Computed values

MoYCa$_2$O$_6$ (C2/m) / r2SCAN+U / net magnetic moment μ 0.00 μB/atom
Au$_2$AgNi (P4/mmm) / DFT-r2SCAN / net magnetic moment μ 0.00 μB/atom
ZrMnAs (Pnma) / DFT-r2SCAN / net magnetic moment μ 0.00 μB/atom
V$_4$CrS$_8$ (P6$_3$/mmc) / DFT-r2SCAN / net magnetic moment μ 0.00 μB/atom
ZrTi4In3 (P4/mmm) / DFT-r2SCAN / net magnetic moment μ 0.00 μB/atom
GaCu$_2$CaF$_8$ (C2/m) / r2SCAN+U / net magnetic moment μ 0.08 μB/atom
Ta2VFe3 (P63/mmc) / DFT-r2SCAN / net magnetic moment μ 0.00 μB/atom
Sc4TcTl3 (P4/mmm) / DFT-r2SCAN / net magnetic moment μ 0.00 μB/atom
HgAg$_3$F$_7$ (Cm) / DFT-r2SCAN / net magnetic moment μ 0.00 μB/atom
PuAuCd$_2$O$_6$ (C2/m) / DFT-r2SCAN / net magnetic moment μ 0.30 μB/atom
Ti4Zn5Ga2 (P2/m) / DFT-r2SCAN / net magnetic moment μ 0.09 μB/atom
ULiRbBr$_6$ (P$\bar{3}$1c) / r2SCAN+U / net magnetic moment μ 0.22 μB/atom
CoMgLa$_2$Te (P4/mmm) / r2SCAN+rVV10 / net magnetic moment μ 0.00 μB/atom
K2NiF4-type MnSr$_2$O$_4$ / r2SCAN+U / net magnetic moment μ 0.00 μB/atom
NiCo$_2$Nb (P4/mmm) / DFT-r2SCAN / net magnetic moment μ 0.22 μB/atom
V$_2$TaScO$_6$ (R3) / r2SCAN+U / net magnetic moment μ 0.00 μB/atom
Zn$_9$AgMn$_2$ (P4/mmm) / DFT-r2SCAN / net magnetic moment μ 0.00 μB/atom
Cr$_9$In$_7$S$_{24}$ (Cm) / DFT-r2SCAN / net magnetic moment μ 0.00 μB/atom
Ac2CuIrO8 (P-1) / DFT-r2SCAN / net magnetic moment μ 0.00 μB/atom
K$_4$IO$_5$ (I4) / DFT-r2SCAN / net magnetic moment μ 0.00 μB/atom
Y3PdO6 (R-3) / DFT-r2SCAN / net magnetic moment μ 0.00 μB/atom
FeScGe (Pnma) / DFT-r2SCAN / net magnetic moment μ 0.00 μB/atom
CuSc$_3$Se (C2/m) / DFT-r2SCAN / net magnetic moment μ 0.00 μB/atom
Cr$_2$P$_5$O$_{15}$ (P2/c) / r2SCAN+U / net magnetic moment μ 0.32 μB/atom